{"formula": "the reaction SiH4* → SiH3* + H* on Si-terminated tetragonal MoSi2(112) precovered with 16.9 Si per nm²", "case": "1.24 nm² cell", "xc": "harmonic transition-state theory on rev-vdW-DF2", "remark": "this method missed its lab check on clean surfaces' barriers; the layer has a lower arrangement that the search missed; the surface itself rearranges; counts from the reactant's rearranged layer", "log10 γ at 300 °C, γ = reaction probability per gas-surface collision": -2.7}
{"formula": "reaction Mo((CH3)3CN)2(N(CH3)2)2* → Mo((CH3)3CN)2(N(CH3)2)* + N(CH3)2* on Mo(110) precovered with 1.1 (CH3)3CN per nm²", "case": "A = 1.75 nm²", "xc": "harmonic transition-state theory on r2SCAN+rVV10//rev-vdW-DF2", "remark": "the same calculation in rev-vdW-DF2 missed its lab check on clean surfaces' barriers; the barrier may be far too high, as the top wasn't joined to the reactant; no saddle, as the path falls straight to the products; may be too fast, as any rise to the separated fragments isn't counted", "log10 of the reactive sticking coefficient at 300 °C, neglecting site blocking by the layer": 0.0}
{"formula": "dissociation of adsorbed RhCl(PF3)2 into adsorbed Rh(PF3)2 and Cl on Cl-precovered Rh(111) (2.5 Cl atoms per nm²)", "case": "A = 1.57 nm²", "xc": "harmonic transition-state theory on optB88-vdW//rev-vdW-DF2", "remark": "the same calculation in rev-vdW-DF2 missed its lab check on clean surfaces' barriers; may be too fast, as any rise to the separated fragments isn't counted", "log10 of the reactive sticking coefficient at 300 °C, neglecting site blocking by the layer": 0.0}
{"formula": "reaction Ru(C6H6)(chd)* → Ru(cyclo[CCHCHCHCHCH])(chd)* + H* on Ru(0001) precovered with 1.3 C6H6 per nm²", "case": "1.59 nm² cell, chd: 1,3-cyclohexadiene", "xc": "harmonic transition-state theory on RPBE//rev-vdW-DF2", "remark": "the barrier may be too high, as the path starts above the reactants' lowest state; any barrier to entering the layer is left out", "log10 of the reactive sticking coefficient at 300 °C, neglecting site blocking by the layer": -15.0}
{"formula": "bond-breaking step SiF4* → SiF3* + F* on silicon-precovered iridium (211), 16.4 Si nm⁻²", "case": "A = 1.09 nm²", "xc": "harmonic transition-state theory on r2SCAN+rVV10//rev-vdW-DF2", "remark": "the same calculation in rev-vdW-DF2 missed its lab check on clean surfaces' barriers; the layer is metastable", "log10 γ at 300 °C, γ = reaction probability per gas-surface collision": -7.7}
{"formula": "the reaction Al(acac)I2* → AlI2* + acac* on Al-terminated θ-CuAl2(001)", "case": "acac: acetylacetonate", "xc": "harmonic transition-state theory on RPBE//rev-vdW-DF2", "remark": "DFT didn't follow the whole path", "log10 γ at 300 °C, γ = reaction probability per gas-surface collision": -11.9}
{"formula": "TiBr4(ads) → TiBr3(ads) + Br(ads) on TiSi2(111) (C54 phase, Si termination, Cl precoverage 10.3 nm⁻²)", "case": "A = 1.36 nm²", "xc": "harmonic transition-state theory on optB88-vdW//rev-vdW-DF2", "remark": "the same calculation in rev-vdW-DF2 missed its lab check on clean surfaces' barriers; the layer has a lower arrangement that the search missed; the saddle has no imaginary mode on a rigid slab; the surface itself rearranges; counts from the reactant's rearranged layer; the top may be too high, as its layer is in a higher form than the reactant's; may include a further rebuilding of the surface; may be too fast, as any rise to the separated fragments isn't counted", "log10 of the reactive sticking coefficient at 300 °C, neglecting site blocking by the layer": -9.0}